According to r²SCAN+U, the random-alloy phase of Sr$_{2}$Cr$_{0.25}$Al$_{0.75}$TaO$_{6}$ [#225] has a site-averaged size of the atomic-sphere spin moment on chromium of 2.36 μB.
According to HSE, a H interstitial in Bi$_{3}$Al$_{5}$O$_{12}$ (bismuth aluminum oxide) [#230] has a charge-state transition level (+/-) referenced to the VBM of 2.94 eV and a charge-state transition level (+/-) under the CBM of 1.42 eV.
At the r²SCAN level, the (0001) facet of TmCuGe (thulium copper germanide) [#194] (top layer half a layer of Tm, then CuGe) shows a tensile surface stress τ averaged over in-plane directions of -0.1 N/m.
According to HSE, a H interstitial in orthorhombic silicon diphosphide [#55] has a charge-state transition level (+/-) referenced to the VBM of 1.40 eV and a charge-state transition level (+/-) under the CBM of 0.47 eV.
According to r²SCAN+rVV10 with HSE06 band edges, a substitutional F impurity at the Se site in ordered GeSe$_{0.875}$S$_{0.125}$ [#2] (site 2i at 0.03 0.52 0.15, in the growth that favours it most) has an E$_{form}$ (E$_{F}$ at midgap) of 1.38 eV.
According to r²SCAN, migration of the C interstitial in corundum aluminum(III) oxide (q = -2) (remark: this method missed its lab check) has a three-dimensional diffusion barrier of 2.14 eV.
At the DD-RSH-CAM level, a substitutional Li impurity at the Sr site in double perovskite MoCaSr$_{2}$O$_{6}$ shows a charge-state transition level (+/0) referenced to the VBM of 2.13 eV, a donor ionization energy (+/0) of 2.84 eV, an acceptor ionization energy (0/-) of 2.18 eV and a charge-state transition level (0/-) under the CBM of 2.79 eV.
According to DD-RSH-CAM, O vacancy in Ba2Zr7O16 [R-3] (site 18f at 0.01 0.29 0.14) (remark: further charges may be stable) has a charge-state transition level (2+/+) referenced to the VBM of 4.50 eV, a charge-state transition level (2+/+) under the CBM of 1.99 eV, a charge-state transition level (+/0) referenced to the VBM of 4.73 eV and a donor ionization energy (+/0) of 1.77 eV.
At the r²SCAN with HSE06 band edges level, antisite N on the In sublattice in ordered In$_{0.5}$Al$_{0.5}$N [#26] shows a ZPL (e⁻ capture at q = +1) of 1.26 eV, a Franck-Condon shift d$_{FC}$ for capture of an electron by a center of charge +1 of 0.67 eV, an average phonon energy for electron capture in charge state +1 of 53 meV, a lower-bound estimate of the Huang–Rhys parameter S for electron trapping in charge state +1 of 12.6, a classical ΔE$_{b}$ for nonradiative electron capture at charge +1 of 0.13 eV and a PL band maximum ħω_max for radiative capture of a CBM electron in charge state +1 of 0.60 eV.
At the r²SCAN level, the (110) face of orthorhombic CeAu4Si2 [Cmmm] (top layer Au, then Ce and, on the other side, top layer Au, then Si) shows an average surface energy of 1.20 J/m^2 and a mean surface stress (f$_{xx}$ + f$_{yy}$)/2 (tension positive) of 1.8 N/m.
According to r²SCAN with HSE06 band edges, a Hf self-interstitial in hafnium vanadate [#205] (in the growth that favours it most) (remark: further charges may be stable) has an E$_{form}$ at the VBM (q = +4) of -7.67 eV, an E$_{form}$ at the VBM (q = +3) of -5.33 eV, an E$_{form}$ at the VBM (q = +2) of -2.62 eV and an E$_{form}$ at the VBM (q = +1) of 0.40 eV.
According to r²SCAN, the (110) facet of GaNb$_{3}$O$_{9}$ (gallium niobium oxide) [#26] (top layer 2 O, then Ga and O, from the bulk band edges) has a CBM depth below vacuum of 4.69 eV.
According to r²SCAN+rVV10, the (100) facet of tellurium(IV) fluoride [#19] (top layer F, then F and TeF) has a surface relaxation Δz of the outer F atoms (relative to the slab center, outward positive) of 0.08 Å.
At the r²SCAN with HSE06 band edges level, a substitutional C impurity at the O site in Sr$_{4}$Cu$_{2}$O$_{7}$ (strontium copper oxide) [#14] (site 4e at 0.0 0.51 0.77, in equilibrium with the phases into which the crystal would decompose) (remark: further charges may be stable) shows an E$_{form}$ at the VBM (q = +2) of 4.79 eV.
According to r²SCAN, the (101) facet of ordered ScRh$_{2}$In$_{0.5}$Al$_{0.5}$ [#123] (top layer Rh, then 2 Sc and, on the other side, top layer Rh, then InAl) has an average surface energy of 2.13 J/m^2 and a mean surface stress (f$_{xx}$ + f$_{yy}$)/2 (tension positive) of 1.8 N/m.
At the r²SCAN with HSE06 band edges level, a vacancy on the Hf sublattice in ordered Hf$_{0.5}$Zr$_{0.5}$O$_{2}$ [#4] (in the growth that favours it most) (remark: further charges may be stable) shows an E$_{form}$ at the VBM (q = +2) of 5.35 eV, an E$_{form}$ at the VBM (q = +1) of 5.63 eV, an E$_{form}$ at the VBM (q = 0) of 6.77 eV, an E$_{form}$ at the VBM (q = -1) of 8.28 eV, an E$_{form}$ at the VBM (q = -2) of 9.99 eV and an E$_{form}$ at the VBM (q = -3) of 11.80 eV.